Calculated properties

[r²SCAN+rVV10] bare C54-TiSi2(001), inhibitor layer of butylphosphonic acid (bound by BuPO3H2 → PC4H10O3* + H*), 1.57 nm² cell, 0.6 molecules per nm² (remark: sensitive to the site; the slab has a lower form): covered area fraction (van der Waals spheres) = 0.28, largest gap diameter = 8.4 Å, mean height of the topmost atoms of the molecules above the surface = 5.0 Å
[r²SCAN+rVV10] amorphous Al2O3 with 7.2 OH per nm², inhibitor layer of dichlorodimethylsilane (bound by SiMe2Cl2 + H* → SiC2H6Cl* + HCl), 1.11 nm² cell, 0.9 molecules per nm² (remark: one patch of a glass that a learned potential made; the slab has a lower form): covered area fraction (van der Waals spheres) = 0.26, largest gap diameter = 8.0 Å, mean height of the topmost atoms of the molecules above the surface = 3.4 Å
[r²SCAN+rVV10] (2×1)-reconstructed Si0.5Ge0.5(100) with each dimer atom capped by one H, inhibitor layer of (dimethylamino)trimethylsilane (bound by SiMe3(NMe2) + H* → SiC3H9* + C2H7N), 1.22 nm² cell, 0.8 molecules per nm² (remark: this layer may not form): covered area fraction (van der Waals spheres) = 0.26, largest gap diameter = 8.6 Å, mean height of the topmost atoms of the molecules above the surface = 4.6 Å
[r²SCAN+rVV10] methylated amorphous SiO2 (a model of SiOCH), with 2.8 Si-CH3 and 1.4 OH per nm², full inhibitor layer of aniline (bound by aniline → C6H6N* + H*, opening a bond of the surface), 1.45 nm² cell, 4.1 molecules per nm² (remark: one patch of a glass that a learned potential made; sensitive to the site; the slab may have a lower form; this layer may not form): covered area fraction (van der Waals spheres) = 0.88, largest gap diameter = 2.2 Å, mean height of the topmost atoms of the molecules above the surface = 5.3 Å
[r²SCAN+rVV10] clean Ru(0001) surface, inhibitor layer of FC6H4NH2 (bound by FC6H4NH2 → C6H5NF* + ½ H2), 1.57 nm² cell, 0.6 molecules per nm²: covered area fraction (van der Waals spheres) = 0.26, largest gap diameter = 7.9 Å, mean height of the topmost atoms of the molecules above the surface = 2.8 Å
[r²SCAN+rVV10] clean Cu(111) surface, inhibitor layer of 1,2,4-triazole (bound by triazole → C2H2N3* + ½ H2), 1.48 nm² cell, 0.7 molecules per nm²: covered area fraction (van der Waals spheres) = 0.13, largest gap diameter = 10.0 Å, mean height of the topmost atoms of the molecules above the surface = 4.0 Å
[r²SCAN+rVV10] bare RuO2(110), inhibitor layer of aniline (bound by aniline → C6H6N* + H*), 1.18 nm² cell, 0.9 molecules per nm² (remark: another form of the layer is likelier): covered area fraction (van der Waals spheres) = 0.33, largest gap diameter = 6.6 Å, mean height of the topmost atoms of the molecules above the surface = 3.5 Å
[r²SCAN+rVV10] bare TiN(100), inhibitor layer of (dimethylamino)trimethylsilane (bound by SiMe3(NMe2) → SiC5H14N* + ½ H2), 1.78 nm² cell, 0.6 molecules per nm² (remark: its electronic state is in doubt; this layer may not form): covered area fraction (van der Waals spheres) = 0.24, largest gap diameter = 10.7 Å, mean height of the topmost atoms of the molecules above the surface = 5.4 Å